| Formula | Space group | Functional | Result | measured |
|---|---|---|---|---|
| YAgSTe | P2₁, no. 4 | r2SCAN meta-GGA | density 5.750 g/cm³; mean distance to the nearest neighbour 2.700 Å; lattice constant a 4.363 Å; lattice constant b 6.867 Å; lattice constant c 6.876 Å; β of the conventional cell 91.89 ° | - |
| Cd₃ZnSSe₃ | Amm2, no. 38 | DFT (PBEsol) | density 5.401 g/cm³; mean distance to the nearest neighbour 2.512 Å; lattice constant a 4.156 Å; lattice constant b 8.396 Å; lattice constant c 11.84 Å; mean distance from Se to its 4 nearest neighbours 2.588 Å | - |
| Cu₃O | P3̄1m, no. 162 | r2SCAN meta-GGA | density 8.008 g/cm³; mean distance to the nearest neighbour 2.057 Å; lattice constant a 4.729 Å; lattice constant c 4.424 Å; mean distance from Cu to its 2 nearest neighbours 2.057 Å | - |
| Pb₂SiO₄ | Pnma, no. 62 | r2SCAN meta-GGA | density 7.808 g/cm³; mean distance to the nearest neighbour 1.823 Å; lattice constant a 7.456 Å; lattice constant b 5.522 Å; lattice constant c 10.47 Å; mean distance from Pb to its nearest neighbour 2.290 Å | Pb2SiO4 (P2/m): density = 7600 kg/m³ |
| VWAs₈ | C2, no. 5 | r2SCAN meta-GGA | density 7.076 g/cm³; mean distance to the nearest neighbour 2.447 Å; lattice constant a 5.703 Å; lattice constant b 11.75 Å; lattice constant c 6.231 Å; β of the conventional cell 110.4 ° | - |
| CdPbTa₂O₇ | Imma, no. 74 | HSE06 hybrid DFT | density 8.954 g/cm³; mean distance to the nearest neighbour 2.051 Å; lattice constant a 7.414 Å; lattice constant b 7.497 Å; lattice constant c 10.59 Å; mean distance from Pb to its 2 nearest neighbours 2.459 Å | - |
| MgCdZn2Si2O8 | Pm | DFT (PBEsol) | density 5.634 g/cm³; mean distance to the nearest neighbour 1.878 Å; lattice constant a 5.061 Å; lattice constant b 2.820 Å; lattice constant c 9.329 Å; β of the conventional cell 91.21 ° | - |
| Cd₈S₃O₂SeTe₂ | Pmm2, no. 25 | r2SCAN meta-GGA | density 5.572 g/cm³; mean distance to the nearest neighbour 2.427 Å; lattice constant a 4.181 Å; lattice constant b 8.463 Å; lattice constant c 11.47 Å; mean distance from S to its 4 nearest neighbours 2.549 Å | - |
| Zr₄I₄Br₃Cl | P1, no. 1 | r2SCAN+D3(BJ) | density 5.392 g/cm³; mean distance to the nearest neighbour 2.775 Å; lattice constant a 7.219 Å; lattice constant b 7.529 Å; lattice constant c 7.686 Å; mean distance from Cl to its 3 nearest neighbours 2.626 Å | - |
| MgCdHg₃O₅ | Cm, no. 8 | r2SCAN meta-GGA | density 10.14 g/cm³; mean distance to the nearest neighbour 2.212 Å; lattice constant a 10.66 Å; lattice constant b 4.613 Å; lattice constant c 7.398 Å; β of the conventional cell 132.6 ° | - |
| AlGaSb₂O₈ | P2, no. 3 | r2SCAN meta-GGA | density 6.269 g/cm³; mean distance to the nearest neighbour 1.932 Å; mean distance from Ga to its 6 nearest neighbours 2.000 Å; mean distance from Al to its 6 nearest neighbours 1.930 Å | - |
| Cs₂CdGeS₂O₂ | C2, no. 5 | HSE06 hybrid DFT | density 4.333 g/cm³; mean distance to the nearest neighbour 2.309 Å; lattice constant a 9.638 Å; lattice constant b 8.794 Å; lattice constant c 6.537 Å; β of the conventional cell 130.8 ° | - |
| Hf3ZrIr2Ga6 | R3m | r2SCAN meta-GGA | density 12.02 g/cm³; mean distance to the nearest neighbour 2.722 Å; lattice constant a 5.199 Å; lattice constant c 25.32 Å; mean distance from Hf to its 16 nearest neighbours 3.076 Å; mean distance from Zr to its 16 nearest neighbours 3.078 Å | - |
| Ti₃Co₂RuSi₃ | Amm2, no. 38 | r2SCAN meta-GGA | density 6.229 g/cm³; mean distance to the nearest neighbour 2.408 Å; lattice constant a 3.673 Å; lattice constant b 10.45 Å; lattice constant c 6.208 Å; mean distance from Co to its 12 nearest neighbours 2.641 Å | - |
| Ni₅Al₃ | Cmmm, no. 65 | DFT (PBEsol) | density 6.870 g/cm³; mean distance to the nearest neighbour 2.427 Å; lattice constant a 6.571 Å; lattice constant b 7.394 Å; lattice constant c 3.726 Å; mean distance from Ni to its 8 nearest neighbours 2.483 Å | density = 6.7 g/cm³ |
| Ti₂MoCo₂IrSi₃ | Pm, no. 6 | r2SCAN meta-GGA | density 8.183 g/cm³; mean distance to the nearest neighbour 2.394 Å; lattice constant a 6.038 Å; lattice constant b 3.688 Å; lattice constant c 6.098 Å; β of the conventional cell 118.9 ° | - |